BEEF-vdW on rev-vdW-DF2 geometries gives an ordered monolayer of the amine C18H39N (R-NH2 → RNH2*, R = octadecyl) on pristine Pd(111) (5.09 molecules per nm², 1 per cell) (remark: this kind of calculation missed its lab check; r2SCAN+rVV10's magnetism here may be an artefact; such changes were mostly too negative) a work function shift relative to the uncoated surface of -3.16 eV.
r2SCAN ΔSCF on r2SCAN+rVV10 geometries predicts that an O atom (bonded to C; one of 7 alike) of intact adsorbed Co2(CO)8 on clean Si-Co-Si trilayer-terminated CoSi2(111) (coverage 0.91 per nm²) (remark: its lab check passed, but had no case like this; at best metastable, as a reacted form is lower; a charge-transfer final state, so the main line may lie higher) has an O 1s core-level binding energy relative to E_F (calibrated against one experimental peak) of 533.16 eV.
HSE06 gives a substitutional silicon impurity at the aluminum site neighboring a substitutional carbon impurity at the nitrogen site in aluminium nitride (charge +1, spin 1/2, about Cs symmetry, nucleus: N with 4 Al at 1.87 to 1.93 Å, 3.07 Å from the atom with the most spin) a ¹⁴N isotropic hyperfine coupling constant of 6.74 MHz, a ¹⁴N anisotropic hyperfine constant b (A∥ = a + 2b) of 3.62 MHz, a C_Q(¹⁴N) of 0.52 MHz, an EFG asymmetry parameter η of 0.40, a Voronoi spin population of the atom of 0.066 electrons and a net s-electron spin within the atom's projector augmented-wave sphere of 0.003 electrons.
r2SCAN gives a Zn atom (neighbours O at 1.96, 2.00, 2.01 and 2.06 Å; nearest metal In at 3.00 Å; 5.05 Å from the defect) at an O vacancy holding one H (charge 0; as H on metal; the missing O was bonded to 2 In and 1 Ga; nearest metals Ga at 1.9 Å, In at 2.3 Å, In at 2.4 Å, In at 2.9 Å and Ga at 3.2 Å) in low-density a-InGaZnO4 (ρ = 5.24 g/cm³) (remark: a learned potential made the glass; this form is never the stable one in HSE06) a s-channel spin population in the atom's projector augmented-wave sphere of 0.007 electrons, a p-orbital spin population in the atom's PAW sphere of 0.005 electrons and an on-site d spin population (PAW sphere) of 0.002 electrons.
harmonic transition-state theory on optB88-vdW//rev-vdW-DF2 gives the elementary reaction AlCpCl2* → AlCl2* + (Cp)* at the Al/Ir-terminated (110) face of IrAl (remark: the same calculation in rev-vdW-DF2 missed its lab check on barriers; an adsorbate's ring lies on the surface, and has nearly left its metal) a log10 k_f(200 °C) in s⁻¹ of 6.2, a log10 k_f(300 °C) in s⁻¹ of 7.7 and a log10 k_f(400 °C) in s⁻¹ of 8.8.
HSE06 predicts that a substitutional tungsten impurity at the indium site neighboring a substitutional nitrogen impurity at the oxygen site in bixbyite indium sesquioxide in Ia-3 (in its lowest form at each charge) (remark: the pair may not be bound; an unsure charge correction; not checked against measurements) has a pressure dependence of the (+4/+2) level above E_V, d(E_T − E_V)/dP of -32 meV/GPa and a d[E_C − ε(+4/+2)]/dP of 69 meV/GPa.
DD-PBE0 on r2SCAN+rVV10 geometries gives a (111) BaTiO3/CaTiO3 perovskite SL (2 and 2 cation planes in turn, stress-free, space group R3) (remark: not checked against measurements) a calculated E_g of 3.9 eV.
rev-vdW-DF2 predicts that one Rh adatom on the clean monoclinic WO3(001) surface (unreacted with the surface) (remark: the same calculation in r2SCAN+rVV10 missed its lab check) has an adatom adsorption energy vs. free atom, sign chosen so that positive means bound of 3.38 eV.
DD-PBE0 on HSE06 geometries predicts that a substitutional hafnium impurity at the lanthanum site neighboring a substitutional fluorine impurity at the oxygen site in hexagonal lanthanum(III) oxide (charge -1, spin 1/2, on the O site with 6 La at a mean 2.73 Å, about C1 symmetry, nucleus: La with 7 O at 2.30 to 2.90 Å, 3.7 Å from the atom with the most spin) (remark: the cell is far too small for this state; the isotropic part lacks core polarization) has an isotropic HFCC for lanthanum-139 of 15.6 MHz and a ¹³⁹La dipolar hyperfine term A_dip (A∥ = A_iso + 2A_dip) of 6.91 MHz.
rev-vdW-DF2 gives H2O adsorbed on Ru(0001) precovered with p-cymene at 0.6 molecules per nm² (1.59 nm² cell, cymene: p-cymene) a q_ads (Bader) of 0.00 e, a ΔWF on adsorption of -0.18 eV and a top harmonic vibrational frequency of the adsorbed species of 3564 1/cm.
DD-RSH-CAM predicts that Nb on Ge's site in α-GeSe in Pnma (remark: less sure for a partly filled d or f shell; a charge may not be stable) has an ε(+/2+) − E_v of 0.10 eV, an E_c − ε(+/2+) of 1.21 eV, an ε(-/0) − E_v of 1.23 eV and an E_c − ε(-/0) of 0.07 eV.
B3LYP-D4/C-PCM with no outer waters gives [Y(SO4)2(H2O)7]⁻(aq) (capped square antiprismatic, singlet, ligand bound by 2 sulfuryl O; ligand, in any protonation state: sulfate) a shortest bond length from Y to the ligand's sulfuryl O of 2.356 Å, a longest bond length from Y to the ligand's sulfuryl O of 2.482 Å, a r_min(Y–O_water) of 2.377 Å and a length of the longest yttrium–water bond of 2.514 Å.
PBEsol on HSE06 geometries gives a substitutional manganese impurity at the gallium site neighboring a substitutional cadmium impurity at the gallium site in gallium mononitride (charge +1, spin 1, about Cs symmetry, nucleus: Ga with 4 N at 1.92 to 2.01 Å, 3.22 Å from the atom with the most spin, mean of 2 alike) a C_Q(⁶⁹Ga) of 27.6 MHz and a Voronoi spin population of the atom of 0.012 electrons.
transition-state theory on r2SCAN+rVV10 predicts that the etch step (*N)2(*NH)SiF + HCl(g) → (*N)(*NH)SiClF + *NH (HCl breaking the Si-N back bond (to *N)) on β-Si3N4(0001) with a NH2 coverage of 6.0 nm⁻² and a NH coverage of 6.0 nm⁻² (1.50 nm² cell) (remark: this method missed its lab check on barriers; a higher saddle may lie on the way; the saddle covers only a later part of the step) has a log10 of the rate per vacant site in s⁻¹ for barrier crossing from the gas phase, 1 Torr and 250 °C of -13.3, a log10 of the rate per vacant site in s⁻¹ for barrier crossing from the gas phase, 1 Torr and 600 °C of -7.0, a common logarithm of the elementary-step rate constant in s⁻¹ at 25 °C, referenced to the adsorbed state of -31.1, a common logarithm of the elementary-step rate constant in s⁻¹ at 250 °C, referenced to the adsorbed state of -12.1 and a common logarithm of the elementary-step rate constant in s⁻¹ at 600 °C, referenced to the adsorbed state of -2.0.
r2SCAN+rVV10 predicts that a short-circuited WN(0001)/Al0.86B0.14N(0001)/WN(0001) capacitor with a wurtzite film and N-terminated electrodes (8 cation planes thick, ordered alloy with zigzag chains of the rarer cation, NiAs-type WN strained to fit the film, abrupt single-domain model, planes counted from the interface that the polarization points away from) (remark: not checked against measurements; the electrode is strained by up to 5.5%; an electrode reconstructed) has a mean Bader charge per cation in cation plane 1 of 2.38 e, a mean Bader charge per cation in cation plane 2 of 2.37 e, a mean Bader charge per cation in cation plane 3 of 2.36 e, a mean Bader charge per cation in cation plane 4 of 2.36 e, a mean Bader charge per cation in cation plane 5 of 2.36 e and a mean Bader charge per cation in cation plane 6 of 2.36 e.
RPA+rSE@PBEsol//r2SCAN+rVV10 gives Mo(CO)6 on aminated m-HfO2(001) (3.8 bridging NH2 and 3.8 bridging OH per nm²) (coverage 0.95 per nm², intact) (remark: not checked against measurements; the surface is metastable, as it has a lower form) an adsorption energy, defined as E(adsorbate/surface) − E(surface) − E(free adsorbate) of -0.62 eV.
RPBE predicts that S trapped at a vacancy in Co in Fm-3m (ferromagnetic, S next to 12 Co, including the vacancy's formation, S taken from H2S with release of H2) (remark: not checked against measurements) has an energy of solution ΔE_sol (ZPE not included) of 1.23 eV.
HSE06 on r2SCAN geometries predicts that an H on metal at an O vacancy holding two H (charge +2) in amorphous In-Zn-O with In:Zn = 1:2 (remark: such values missed their lab check, which had only other elements; a learned potential made the glass) has a site-averaged ²H NMR quadrupolar coupling magnitude C_Q (7 sites) of 0.047 MHz, a lower end of the range of ²H C_Q magnitudes at 7 sites of 0.033 MHz, a max abs(C_Q) for ²H over 7 sites of 0.060 MHz and a SD (1σ) of abs(C_Q) for ²H over 7 sites of 0.009 MHz.
r2SCAN+rVV10 predicts that polar orthorhombic HfO2 (space group Pca2_1) with 3.12% of the cations replaced by Sr and 3.12% by Mo (stress-free, one quasi-random Hf30SrMoO64 cell) has an average Born effective charge of Sr of 2.66 e, an average Born effective charge of Hf of 5.23 e, an average Born effective charge of Mo of 6.30 e and an average Born effective charge of O of -2.59 e.
DD-r2SCAN gives a substitutional tin impurity at the silicon site neighboring a substitutional fluorine impurity at the oxygen site in α-quartz silicon(IV) oxide in P3_221 (net spin 1 μB at charge 0 and 0 μB at charge -1, in a metastable form at charge -1) (remark: it has rearranged away from the named sites; such values missed their lab check) a PL FWHM (0 K, electron capture, initial charge 0) of 0.58 eV and a full width at half maximum of the emission band at 0 K for hole capture at charge -1 of 0.57 eV.
r2SCAN molecular dynamics gives one impact of a neutral 25 eV Kr atom on F-terminated Si(100)-(2×1) (one F per dimer atom) (incident along the normal, aimed at a point 0.1 Å from the highest Si atom, on a line that passes 0.59 Å from F 1.5 Å above the top and 0.10 Å from Si at the top, slab at 0 K, depths below the host's highest atom, negative above it) (remark: one trajectory, not a mean) an E_kin,proj(t = 69.9 fs) of 4.83 eV, an E_kin,proj(t = 180.5 fs) of 0.16 eV, an E_kin,proj(t = 303.5 fs) of 1.20 eV, an E_kin,proj(t = 411.5 fs) of 1.25 eV and an E_kin,proj(t = 519.5 fs) of 1.25 eV.
r2SCAN predicts that an O atom (bonded to 1 In, 1 Ga and 2 Zn; 3.10 Å from the defect) at an O vacancy (charge +2; the missing O was bonded to 1 In, 2 Ga and 1 Zn; nearest metals Ga at 2.1 Å, Ga at 2.3 Å, In at 2.7 Å, Ga at 3.0 Å and Zn at 3.0 Å) in amorphous In-Ga-Zn-O (In:Ga:Zn = 2:1:1) (remark: such values missed their lab check; a learned potential made the glass; includes a lasting rearrangement of the glass) has a ¹⁷O quadrupole coupling constant (C_Q) of -3.11 MHz and an EFG asymmetry parameter η of 0.12.
r2SCAN on PBEsol geometries predicts that a random distribution of I on the W sublattice of cubic wolfram in Im-3m (6.0 per 100 lattice sites) has a g(E_F), electronic density of states per atom at the Fermi level of 0.45 states/(eV atom).
HISS + one-dimensional multiphonon theory with HSE06 coupling predicts that a substitutional technetium impurity at the aluminum site in α-aluminium oxide (net spin 2 μB at charge +2 and 3 μB at charge +1) (remark: such values missed their lab check badly, and real capture can be far faster) has a direct NMP hole capture cross section, 300 K, charge state +1 of 2.4e-18 cm².